Calculated properties

We ran PBEsol on CdGe2MgP4 (I-4, #82) and found that its lowest ω_opt(Γ) (< 0 if imaginary) is 74.29 cm⁻¹, its orientationally averaged electronic relative permittivity εr,∞ is 11.12 and its orientationally averaged refractive index in the long-wavelength limit is 3.335.
We ran PBEsol on LaS2Y (R-3m, #166) and found that its lowest ω_opt(Γ) (< 0 if imaginary) is 111.9 cm⁻¹, its basal-plane ρe-ph at 300 K is 15.97 μΩ cm, its c-axis electron-phonon resistivity at 300 K is 14.78 μΩ cm, its electron-phonon coupling parameter is 0.383 and its electronic MFP λe (T = 300 K) is 7.789 nm.
When CrIr3Mn3V (P-6m2, #187) (uniaxial strain ε = -1% along [11-20]) is calculated with r2SCAN, the average volume per atom is 12.4 Å³ per atom.
We ran PET-OMat-S (machine-learned potential) on HfW (P4/nmm, #129) and found that its lowest ω_opt(Γ) (< 0 if imaginary) is 99.09 cm⁻¹.